Simulation summary

| crystal | theory | remark | result |
|---|---|---|---|
| the gas-phase reaction WF6(SMe2) → WF6 + Me2S | CCSD(T)//PBE0-D3(BJ) | - | bond dissociation enthalpy, ΔH_298 6.9 kJ/mol |
| gas-phase reaction CrO2(OH)2 → CrO2(OH) + OH | PBE0-D3(BJ) | not checked against measurements | bond dissociation enthalpy, ΔH_298 321.5 kJ/mol; entropy of reaction at 298 K and 1 bar 175 J/(mol K) |
| the gas-phase reaction CHI3 → CI3 + H | ωB97M(2)//PBE0-D3(BJ) | - | bond dissociation enthalpy, ΔH_298 383.5 kJ/mol |
| the gas-phase reaction AlCl2(NHiPr) → AlCl2 + NHiPr | r²SCAN-D4//PBE0-D3(BJ) | not checked against measurements | bond dissociation enthalpy, ΔH_298 393.7 kJ/mol |
| gas-phase reaction SrBr2 → SrBr + Br | ωB97M-V//PBE0-D3(BJ) | not checked against measurements | bond dissociation enthalpy, ΔH_298 417.8 kJ/mol; G(products) − G(reactants) at 298 K and 1 bar 385 kJ/mol; G(products) − G(reactants) at 500 K and 1 bar 361 kJ/mol; G(products) − G(reactants) at 700 K and 1 bar 338 kJ/mol |
| the gas-phase reaction GeMe3(O2CH) → GeMe3 + O2CH | PBE0-D3(BJ) | not checked against measurements | bond dissociation enthalpy, ΔH_298 418.1 kJ/mol; entropy of reaction at 298 K and 1 bar 175 J/(mol K) |
| gas-phase reaction AuMe(C2H4) → AuMe + C2H4 | ωB97M(2)//PBE0-D3(BJ) | this method missed its lab check | bond dissociation enthalpy, ΔH_298 121.9 kJ/mol |
| gas-phase reaction Hf(MeCp)(NEtMe)3 → Hf(MeCp)(NEtMe)2 + NEtMe | ωB97M(2)//PBE0-D3(BJ) | not checked against measurements | bond dissociation enthalpy, ΔH_298 383.9 kJ/mol |
| the gas-phase reaction AlMe2(GeH3) → AlMe2 + GeH3 | ωB97M(2)//PBE0-D3(BJ) | not checked against measurements | bond dissociation enthalpy, ΔH_298 293.6 kJ/mol |
| gas-phase reaction Y(allyl)3 → Y(allyl)2 + allyl | ωB97M-V//PBE0-D3(BJ) | not checked against measurements | bond dissociation enthalpy, ΔH_298 315.0 kJ/mol; G(products) − G(reactants) at 298 K and 1 bar 258 kJ/mol; G(products) − G(reactants) at 500 K and 1 bar 217 kJ/mol; G(products) − G(reactants) at 700 K and 1 bar 178 kJ/mol |
| gas-phase reaction SiMe3(NHtBu) → SiMe3 + NHtBu | ωB97M(2)//PBE0-D3(BJ) | not checked against measurements | bond dissociation enthalpy, ΔH_298 431.6 kJ/mol |
| the gas-phase reaction Ta(NEt)Et3 → Ta(NEt)Et2 + Et | ωB97M-V//PBE0-D3(BJ) | - | bond dissociation enthalpy, ΔH_298 309.5 kJ/mol; G(products) − G(reactants) at 298 K and 1 bar 258 kJ/mol; G(products) − G(reactants) at 500 K and 1 bar 220 kJ/mol; G(products) − G(reactants) at 700 K and 1 bar 182 kJ/mol |